First-principles data

[DD-PBE0 on HSE06 geometries] 4H-SiC [P6_3mc], nearest-neighbor C(Si)–V(Si) pair, 4H polytype, charge -3, spin 1/2, on the hexagonal site of Si and the quasi-cubic site of Si, about Cs symmetry, nucleus: Si with 4 C at 1.86 to 1.92 Å, 1.88 Å from the atom with the most spin, mean of 2 alike (remark: the isotropic part lacks core polarization): isotropic ²⁹Si hyperfine coupling a = 35.3 MHz, axial ²⁹Si hyperfine coupling b (A∥ = a + 2b) = 1.05 MHz
[DD-PBE0 on HSE06 geometries] beta-Si3N4, Ti(Si), charge -1, spin 1/2, about Cs symmetry, nucleus: Si with 4 N at 1.67 to 1.74 Å, 2.99 Å from the atom with the most spin, mean of 2 alike (remark: the isotropic part lacks core polarization): isotropic ²⁹Si hyperfine coupling a = -30.8 MHz, axial ²⁹Si hyperfine coupling b (A∥ = a + 2b) = -1.74 MHz
[HSE06] Si, nearest-neighbor Ge(Si)–Cr(i) pair, charge +1, spin 5/2, about C2v symmetry, nucleus: Si with 4 Si at 2.33 to 2.42 Å and 1 Cr at 2.47 Å, 2.47 Å from the atom with the most spin, mean of 2 alike (remark: the isotropic part lacks core polarization): isotropic ²⁹Si hyperfine coupling a = 8.14 MHz, axial ²⁹Si hyperfine coupling b (A∥ = a + 2b) = 0.68 MHz
[PBEsol on HSE06 geometries] sinoite (Si2N2O), Cu(Si), charge -2, spin 1/2, about C1 symmetry, nucleus: Si with 1 O at 1.57 Å and 3 N at 1.74 to 1.75 Å, 3.02 Å from the atom with the most spin (remark: the isotropic part lacks core polarization): isotropic ²⁹Si hyperfine coupling a = -9.04 MHz, axial ²⁹Si hyperfine coupling b (A∥ = a + 2b) = -1.55 MHz